Computed values

Task: estimate the r2SCAN+U result for FeO9P3 (P2_12_12_1).
Answer: hole effective mass along the a axis 12 mₑ, hole effective mass along the b axis 17 mₑ and hole effective mass along c 31 mₑ

Task: estimate the r2SCAN+U+rVV10 result for Br6CdCo2 (C2/m).
Answer: CBM effective mass 7.30 mₑ

Task: estimate the r2SCAN+rVV10 result for Br3NPuY (C2/m).
Answer: mean atomic volume 26.1 Å³ per atom

Task: estimate the r2SCAN result for Ni2Si4SrY (Amm2).
Answer: bare intraband plasma frequency ħω_p 4.74 eV, smallest eigenvalue of the unscreened plasma frequency tensor 3.40 eV, first (lowest) plasmon energy 15.77 eV, solar absorptance of an opaque sample 47 %, daylight transmittance of a 10 nm film 35 % and hyperbolic window width 0.00 eV

Q: What does r2SCAN+U give for BiCaNiO5 (P2_1/c)?
A: The mean atoms-in-molecules (AIM) basin volume for Ca is 12.8 Å³, the mean atoms-in-molecules (AIM) basin volume for Bi is 13.9 Å³, the mean atoms-in-molecules (AIM) basin volume for Ni is 9.2 Å³ and the mean atoms-in-molecules (AIM) basin volume for O is 16.8 Å³.

Task: estimate the r2SCAN result for Al2Pd3Zn (P4/mmm) (remark: metallic, and in good metals electrons carry most of the heat).
Answer: Pugh's ratio B/G 3.38, longitudinal sound velocity 5.18 km/s, shear wave velocity 2.39 km/s, average sound velocity 2.69 km/s, θ_Debye 331 K and minimum lattice contribution to the thermal conductivity 0.95 W m⁻¹ K⁻¹

Task: estimate the r2SCAN result for Ti2Ir3Al2 (R-3m).
Answer: reflectivity for light of wavelength 450 nm 49 %, reflectivity for light of wavelength 550 nm 47 %, reflectivity for light of wavelength 633 nm 49 % and reflectivity for light of wavelength 650 nm 49 %

Q: What does r2SCAN give for BaIn2Pd2 (I4/mmm)?
A: The interband imaginary permittivity ε″ at 3 eV is 6.9 and the interband imaginary permittivity ε″ at 5 eV is 4.8.

Task: estimate the r2SCAN+rVV10 result for HoZrSb (I4/mmm).
Answer: reflectivity for light of wavelength 450 nm 43 %, reflectivity for light of wavelength 550 nm 42 %, reflectivity for light of wavelength 633 nm 44 % and reflectivity for light of wavelength 650 nm 45 %

Task: estimate the r2SCAN result for MgSn6Sr2 (P-3m1).
Answer: mean Bader effective charge Q_B of Sr 1.38 e, mean Bader effective charge Q_B of Mg 1.46 e and mean Bader effective charge Q_B of Sn -0.70 e

Task: estimate the r2SCAN result for Cu3Sc2Zr (P4/mmm).
Answer: g(E_F) 0.65 per eV per atom

Q: What does r2SCAN give for Mn3Ni4Ga (I4/mmm)?
A: The reflectivity for light of wavelength 450 nm is 42 %, the reflectivity for light of wavelength 550 nm is 47 %, the reflectivity for light of wavelength 633 nm is 49 % and the reflectivity for light of wavelength 650 nm is 50 %.